When BaIn6AlGa (P4mm) is calculated with DFT (PBEsol) (remark: doubtful: the cell and its end members may not have kept one structure), the ΔE_mix vs. P4/mmm BaIn6Ga2 and P4/mmm BaIn6Al2 is -0.019 meV per atom.